Calculations on MgCdGa4S8 (P-4) with r²SCAN shifted to the HSE06 gap yield an optical absorption edge at 1 μm⁻¹ (direct transitions only) of 3.60 eV, a computed absorption onset relative to the band gap of 0.05 eV, an optical absorption edge at 10 μm⁻¹ (direct transitions only) of 4.35 eV, an optical absorption coefficient for vertical transitions at a wavelength of 589 nm of 0.00 per μm and a maximum theoretical PV efficiency for a 0.5-micrometer-thick absorber (direct absorption only) of 0.9 %. Calculations on Sr3OTe2 (C2/c, monoclinic) with r²SCAN+rVV10 shifted to the HSE06 gap yield an optical absorption edge at 1 μm⁻¹ (direct transitions only) of 3.47 eV, a computed absorption onset relative to the band gap of 0.20 eV, an optical absorption edge at 10 μm⁻¹ (direct transitions only) of 3.83 eV, an optical absorption coefficient for vertical transitions at a wavelength of 589 nm of 0.00 per μm and a maximum theoretical PV efficiency for a 0.5-micrometer-thick absorber (direct absorption only) of 1.4 %. With r²SCAN+U+rVV10 shifted to the HSE06 gap, we obtain for MgMn3I8 (R-3m) an optical absorption edge at 1 μm⁻¹ (direct transitions only) of 3.94 eV, a computed absorption onset relative to the band gap of 0.55 eV, an optical absorption edge at 10 μm⁻¹ (direct transitions only) of 4.46 eV, an optical absorption coefficient for vertical transitions at a wavelength of 589 nm of 0.00 per μm and a maximum theoretical PV efficiency for a 0.5-micrometer-thick absorber (direct absorption only) of 0.2 %. Calculations on Cs2SrBr3Cl (Immm, orthorhombic) with r²SCAN+rVV10 shifted to the HSE06 gap yield an optical absorption edge at 1 μm⁻¹ (direct transitions only) of 5.66 eV, a computed absorption onset relative to the band gap of 0.09 eV, an optical absorption edge at 10 μm⁻¹ (direct transitions only) of 6.47 eV, an optical absorption coefficient for vertical transitions at a wavelength of 589 nm of 0.00 per μm and a maximum theoretical PV efficiency for a 0.5-micrometer-thick absorber (direct absorption only) of 0.0 %. With r²SCAN+rVV10 shifted to the HSE06 gap, we obtain for La2Br5Cl (Pm) an optical absorption edge at 1 μm⁻¹ (direct transitions only) of 4.83 eV, a computed absorption onset relative to the band gap of 0.11 eV, an optical absorption edge at 10 μm⁻¹ (direct transitions only) of 4.94 eV, an optical absorption coefficient for vertical transitions at a wavelength of 589 nm of 0.00 per μm and a maximum theoretical PV efficiency for a 0.5-micrometer-thick absorber (direct absorption only) of 0.0 %. With r²SCAN+rVV10 shifted to the HSE06 gap, we obtain for RbEuBr3 (I4/mcm, tetragonal) an optical absorption edge at 1 μm⁻¹ (direct transitions only) of 3.49 eV, a computed absorption onset relative to the band gap of 0.55 eV, an optical absorption edge at 10 μm⁻¹ (direct transitions only) of 4.04 eV, an optical absorption coefficient for vertical transitions at a wavelength of 589 nm of 0.00 per μm and a maximum theoretical PV efficiency for a 0.5-micrometer-thick absorber (direct absorption only) of 1.9 %. With r²SCAN shifted to the HSE06 gap, we obtain for AcAgO2 (P63/mmc) an optical absorption edge at 1 μm⁻¹ (direct transitions only) of 4.45 eV, a computed absorption onset relative to the band gap of 0.50 eV, an optical absorption edge at 10 μm⁻¹ (direct transitions only) of 4.61 eV, an optical absorption coefficient for vertical transitions at a wavelength of 589 nm of 0.00 per μm and a maximum theoretical PV efficiency for a 0.5-micrometer-thick absorber (direct absorption only) of 0.0 %. Calculations on TlGa(SeO4)2 (C2/m) with r²SCAN shifted to the HSE06 gap yield an optical absorption edge at 1 μm⁻¹ (direct transitions only) of 4.86 eV, a computed absorption onset relative to the band gap of 0.30 eV, an optical absorption edge at 10 μm⁻¹ (direct transitions only) of 5.48 eV, an optical absorption coefficient for vertical transitions at a wavelength of 589 nm of 0.00 per μm and a maximum theoretical PV efficiency for a 0.5-micrometer-thick absorber (direct absorption only) of 0.0 %. With r²SCAN shifted to the HSE06 gap, we obtain for TlSeO4 (R32, rhombohedral) an optical absorption edge at 1 μm⁻¹ (direct transitions only) of 3.90 eV, a computed absorption onset relative to the band gap of 0.97 eV, an optical absorption edge at 10 μm⁻¹ (direct transitions only) of 4.09 eV, an optical absorption coefficient for vertical transitions at a wavelength of 589 nm of 0.00 per μm and a maximum theoretical PV efficiency for a 0.5-micrometer-thick absorber (direct absorption only) of 0.1 %. Calculations on GaOF (P41212, tetragonal) with r²SCAN shifted to the HSE06 gap yield an optical absorption edge at 1 μm⁻¹ (direct transitions only) of 5.47 eV, a computed absorption onset relative to the band gap of 0.39 eV, an optical absorption edge at 10 μm⁻¹ (direct transitions only) of 6.45 eV, an optical absorption coefficient for vertical transitions at a wavelength of 589 nm of 0.00 per μm and a maximum theoretical PV efficiency for a 0.5-micrometer-thick absorber (direct absorption only) of 0.0 %. With r²SCAN+U+rVV10 shifted to the HSE06 gap, we obtain for C2H10Cr2N2O7 (C2/c, monoclinic) an optical absorption edge at 1 μm⁻¹ (direct transitions only) of 4.29 eV, a computed absorption onset relative to the band gap of 0.05 eV, an optical absorption edge at 10 μm⁻¹ (direct transitions only) of 4.36 eV, an optical absorption coefficient for vertical transitions at a wavelength of 589 nm of 0.00 per μm and a maximum theoretical PV efficiency for a 0.5-micrometer-thick absorber (direct absorption only) of 0.0 %. With r²SCAN+rVV10 shifted to the HSE06 gap, we obtain for C10H14ClN5O4 (P21/m, monoclinic) an optical absorption edge at 1 μm⁻¹ (direct transitions only) of 4.02 eV, a computed absorption onset relative to the band gap of 0.08 eV, an optical absorption edge at 10 μm⁻¹ (direct transitions only) of 4.02 eV, an optical absorption coefficient for vertical transitions at a wavelength of 589 nm of 0.00 per μm and a maximum theoretical PV efficiency for a 0.5-micrometer-thick absorber (direct absorption only) of 0.0 %.